Calculated properties

[r2SCAN+D3(BJ)] monoclinic C2CdN2S2 in P21/c: Cd-site bond length averaged over the 2 nearest neighbours = 2.300 angstrom
[rVV10] monoclinic CdCN2 in C2/m: Cd-site bond length averaged over the 2 nearest neighbours = 2.398 angstrom